First-principles data

reaction RuCp2(g) + 25/2 O2(g) → Ru(s) + 10 CO2(g) + 5 H2O(g) / r2SCAN+rVV10//rev-vdW-DF2 (remark: this method missed its lab check, putting depositions too far uphill) / ΔE_rxn (electronic) -52.22 eV / ΔG at 200 °C with each gas at 1 bar -52.67 eV / ΔG at 300 °C with each gas at 1 bar -52.85 eV / ΔG at 400 °C with each gas at 1 bar -53.03 eV
reaction Co(iPr-dad)2(g) + 3/2 Al(CH3)2Cl(g) → CoAl(s) + 1/2 AlCl3(g) + 23/6 CH3CHCH2(g) + 4 HCN(g) + 7/2 CH4(g), iPr-dad: 1,4-diisopropyl-1,4-diazabutadiene / RPBE//rev-vdW-DF2 (remark: this method missed its lab check, putting depositions too far uphill) / ΔE_rxn (electronic) 1.89 eV / ΔG at 200 °C with each gas at 1 bar -5.73 eV / ΔG at 300 °C with each gas at 1 bar -7.15 eV / ΔG at 400 °C with each gas at 1 bar -8.57 eV
reaction 7/4 NiSi2(s) + SiH3N(CH3)2(g) → 1/4 Si3N4(s) + 7/4 NiSi(s) + 2 SiC(s) + 9/2 H2(g) / optB88-vdW//rev-vdW-DF2 (remark: not checked against measurements) / ΔE_rxn (electronic) -2.39 eV / ΔG at 200 °C with each gas at 1 bar -4.60 eV / ΔG at 300 °C with each gas at 1 bar -4.91 eV / ΔG at 400 °C with each gas at 1 bar -5.24 eV
reaction MoO2F2(g) + 1/4 (CH3)3CNH2(g) → Mo(s) + CO2(g) + 1/4 NH3(g) + 2 HF(g) / optB88-vdW//rev-vdW-DF2 (remark: this method missed its lab check, putting depositions too far uphill) / ΔE_rxn (electronic) 2.00 eV / ΔG at 200 °C with each gas at 1 bar 0.74 eV / ΔG at 300 °C with each gas at 1 bar 0.48 eV / ΔG at 400 °C with each gas at 1 bar 0.23 eV
reaction 1/2 [Cu(iPr-amd)]2(g) + 25/6 [AlH(CH3)2]2(g) → CuAl2(s) + 1/3 Al(iPr-amd)(CH3)2(g) + 2/3 AlH2(iPr-amd)(g) + 16/3 Al(CH3)3(g) + 7/2 H2(g), iPr-amd: N,N'-diisopropylacetamidinate / r2SCAN+rVV10//rev-vdW-DF2 (remark: this method missed its lab check, putting depositions too far uphill) / ΔE_rxn (electronic) 1.01 eV / ΔG at 200 °C with each gas at 1 bar -2.97 eV / ΔG at 300 °C with each gas at 1 bar -3.72 eV / ΔG at 400 °C with each gas at 1 bar -4.48 eV
reaction 2 RuCp2(g) + 3 SiH4(g) → Ru2Si3(s) + 2 CpH(g) + 5 C2H4(g) / r2SCAN+rVV10//rev-vdW-DF2 (remark: this method missed its lab check, putting depositions too far uphill) / ΔE_rxn (electronic) -3.80 eV / ΔG at 200 °C with each gas at 1 bar -5.10 eV / ΔG at 300 °C with each gas at 1 bar -5.50 eV / ΔG at 400 °C with each gas at 1 bar -5.89 eV
reaction Ni(tmeda)Cl2(g) + H2(g) → Ni(s) + tmeda(g) + 2 HCl(g), tmeda: tetramethylethylenediamine / rev-vdW-DF2 (remark: this method missed its lab check, putting depositions too far uphill) / ΔE_rxn (electronic) 0.65 eV / ΔG at 200 °C with each gas at 1 bar -0.35 eV / ΔG at 300 °C with each gas at 1 bar -0.53 eV / ΔG at 400 °C with each gas at 1 bar -0.72 eV
reaction Rh(C2H4)2(acac)(g) + 19/2 O3(g) → Rh(s) + 2 C2H4(g) + 3 CO2(g) + 2 CO(g) + 19/2 O2(g) + 7/2 H2O(g), acac: acetylacetonate / r2SCAN+rVV10//rev-vdW-DF2 (remark: this method missed its lab check, putting depositions too far uphill) / ΔE_rxn (electronic) -33.54 eV / ΔG at 200 °C with each gas at 1 bar -40.43 eV / ΔG at 300 °C with each gas at 1 bar -41.84 eV / ΔG at 400 °C with each gas at 1 bar -43.21 eV
reaction 4 Al(C2H5)3(g) + 2 Ti(CH3)Cl3(g) → TiAl2(s) + 2 Al(C2H5)2Cl(g) + TiCl4(g) + 9 C2H2(g) + 14 H2(g) / r2SCAN+rVV10//rev-vdW-DF2 (remark: this method missed its lab check, putting depositions too far uphill) / ΔE_rxn (electronic) 28.51 eV / ΔG at 200 °C with each gas at 1 bar 13.16 eV / ΔG at 300 °C with each gas at 1 bar 10.64 eV / ΔG at 400 °C with each gas at 1 bar 8.09 eV
reaction Co(iPr-amd)2(g) → Co(s) + HiPr-amd(g) + CH3CCH(g) + 2 CH3CN(g) + 1/2 C2H4(g) + 2 H2(g), HiPr-amd: N,N'-diisopropylacetamidine, iPr-amd: N,N'-diisopropylacetamidinate / r2SCAN+rVV10//rev-vdW-DF2 (remark: this method missed its lab check, putting depositions too far uphill) / ΔE_rxn (electronic) 5.31 eV / ΔG at 200 °C with each gas at 1 bar 0.36 eV / ΔG at 300 °C with each gas at 1 bar -0.52 eV / ΔG at 400 °C with each gas at 1 bar -1.39 eV
reaction 3 TiSi(s) + SiCl4(g) → 2 TiSi2(s) + TiCl4(g) / RPBE//rev-vdW-DF2 (remark: this method missed its lab check, putting depositions too far uphill) / ΔE_rxn (electronic) -0.58 eV / ΔG at 200 °C with each gas at 1 bar -0.74 eV / ΔG at 300 °C with each gas at 1 bar -0.77 eV / ΔG at 400 °C with each gas at 1 bar -0.81 eV
overall reaction IrH(PF3)4(g) + (1/8)(CH3)3CNH2(g) → Ir(s) + 4PF3(g) + (1/2)CH4(g) + (1/8)NH3(g) / rev-vdW-DF2 (remark: this method missed its lab check, putting depositions too far uphill) / ΔE_rxn (electronic) 1.68 eV / ΔG at 200 °C with each gas at 1 bar -1.19 eV / ΔG at 300 °C with each gas at 1 bar -1.74 eV / ΔG at 400 °C with each gas at 1 bar -2.27 eV
MoSi2 deposition via Mo(PF3)6(g) + Si2H6(g) → MoSi2(s) + 6 PF3(g) + 3 H2(g) / r2SCAN+rVV10//rev-vdW-DF2 (remark: this method missed its lab check, putting depositions too far uphill) / ΔE_rxn (electronic) 2.40 eV / ΔG at 200 °C with each gas at 1 bar -2.94 eV / ΔG at 300 °C with each gas at 1 bar -3.94 eV / ΔG at 400 °C with each gas at 1 bar -4.93 eV
reaction Ti(N(CH3)2)3Cp(g) + 8 Al(CH3)2Cl(g) + 9/2 H2(g) → Al3Ti(s) + AlCp(g) + 4 Al(CH3)Cl2(g) + 3 CH3NCH2(g) + 12 CH4(g) / r2SCAN+rVV10//rev-vdW-DF2 (remark: this method missed its lab check, putting depositions too far uphill) / ΔE_rxn (electronic) -2.20 eV / ΔG at 200 °C with each gas at 1 bar -4.80 eV / ΔG at 300 °C with each gas at 1 bar -5.42 eV / ΔG at 400 °C with each gas at 1 bar -6.01 eV
the reaction 3 RuSi(s) + Ru(acac)3(g) → 3 SiO2(s) + 4 Ru(s) + 39/4 C(s) + 21/4 CH4(g), acac: acetylacetonate / RPBE//rev-vdW-DF2 (remark: this method missed its lab check, putting depositions too far uphill) / ΔE_rxn (electronic) -13.16 eV / ΔG at 200 °C with each gas at 1 bar -15.22 eV / ΔG at 300 °C with each gas at 1 bar -15.58 eV / ΔG at 400 °C with each gas at 1 bar -15.92 eV
the reaction Rh(Me-amd)(CO)2(g) + 3 SiH2Cl2(g) → RhSi(s) + 2 SiHCl3(g) + CH3NCCH2(g) + HCN(g) + 2 CO(g) + 7/2 H2(g), Me-amd: N,N'-dimethylacetamidinate / RPBE//rev-vdW-DF2 (remark: this method missed its lab check, putting depositions too far uphill) / ΔE_rxn (electronic) 2.60 eV / ΔG at 200 °C with each gas at 1 bar -1.43 eV / ΔG at 300 °C with each gas at 1 bar -2.13 eV / ΔG at 400 °C with each gas at 1 bar -2.84 eV
reaction 6 Al(CH3CH(CH2)CH3)3(g) + Ru(C6H6)(chd)(g) → RuAl6(s) + chd(g) + C6H6(g) + 17/2 CH3CH(CH3)CH3(g) + 19/2 CH3C(CH2)CH3(g) + 1/2 H2(g), chd: 1,3-cyclohexadiene / r2SCAN+rVV10//rev-vdW-DF2 (remark: this method missed its lab check, putting depositions too far uphill) / ΔE_rxn (electronic) -2.28 eV / ΔG at 200 °C with each gas at 1 bar -12.58 eV / ΔG at 300 °C with each gas at 1 bar -14.58 eV / ΔG at 400 °C with each gas at 1 bar -16.56 eV
the reaction Pt(MeCp)(CH3)3(g) + SiH2Cl2(g) → PtSi(s) + cyclo[C(CH2)CHCHCHCH](g) + 3/2 C2H4(g) + 2 H2(g) + 2 HCl(g) / rev-vdW-DF2 (remark: this method missed its lab check, putting depositions too far uphill) / ΔE_rxn (electronic) 1.67 eV / ΔG at 200 °C with each gas at 1 bar -1.54 eV / ΔG at 300 °C with each gas at 1 bar -2.11 eV / ΔG at 400 °C with each gas at 1 bar -2.67 eV
reaction W(CO)6(gas) + 2 SiH3CH3(gas) ⟶ WSi2(solid) + 6 CO(gas) + 2 H2(gas) + 2 CH4(gas) / rev-vdW-DF2 (remark: this method missed its lab check, putting depositions too far uphill) / ΔE_rxn (electronic) 3.12 eV / ΔG at 200 °C with each gas at 1 bar -1.45 eV / ΔG at 300 °C with each gas at 1 bar -2.33 eV / ΔG at 400 °C with each gas at 1 bar -3.21 eV
reaction Ir(EtCp)(cod)(g) + AlCl3(g) + 6 H2(g) → IrAl(s) + 15/2 C2H4(g) + 3 HCl(g), cod: 1,5-cyclooctadiene / RPBE//rev-vdW-DF2 (remark: this method missed its lab check, putting depositions too far uphill) / ΔE_rxn (electronic) 1.56 eV / ΔG at 200 °C with each gas at 1 bar -1.07 eV / ΔG at 300 °C with each gas at 1 bar -1.69 eV / ΔG at 400 °C with each gas at 1 bar -2.29 eV
the reaction 10/3 RuAl(s) + Ru(CO)5(g) → 5/3 Al2O3(s) + 13/3 Ru(s) + 5 C(s) / RPBE//rev-vdW-DF2 (remark: this method missed its lab check, putting depositions too far uphill) / ΔE_rxn (electronic) -11.03 eV / ΔG at 200 °C with each gas at 1 bar -8.86 eV / ΔG at 300 °C with each gas at 1 bar -8.43 eV / ΔG at 400 °C with each gas at 1 bar -8.00 eV
the reaction Ta(N(CH3)2)5(g) + 3/2 [AlI3]2(g) + 2 H2(g) → Al3Ta(s) + 5 CH3NCH2(g) + 9 HI(g) / RPBE//rev-vdW-DF2 (remark: this method missed its lab check, putting depositions too far uphill) / ΔE_rxn (electronic) 12.90 eV / ΔG at 200 °C with each gas at 1 bar 4.85 eV / ΔG at 300 °C with each gas at 1 bar 3.42 eV / ΔG at 400 °C with each gas at 1 bar 2.00 eV
reaction 12 IrSi(s) + Si3H8(g) → 3 Ir4Si5(s) + 4 H2(g) / rev-vdW-DF2 (remark: not checked against measurements) / ΔE_rxn (electronic) -2.29 eV / ΔG at 200 °C with each gas at 1 bar -3.43 eV / ΔG at 300 °C with each gas at 1 bar -3.63 eV / ΔG at 400 °C with each gas at 1 bar -3.84 eV
the reaction Ru(acac)2(CO)2(g) + 1/2 Si2H6(g) → RuSi(s) + 2 CH3CHO(g) + 2 C2H4(g) + 4 CO(g) + 1/2 H2(g), acac: acetylacetonate / RPBE//rev-vdW-DF2 (remark: this method missed its lab check, putting depositions too far uphill) / ΔE_rxn (electronic) 3.40 eV / ΔG at 200 °C with each gas at 1 bar -2.28 eV / ΔG at 300 °C with each gas at 1 bar -3.36 eV / ΔG at 400 °C with each gas at 1 bar -4.43 eV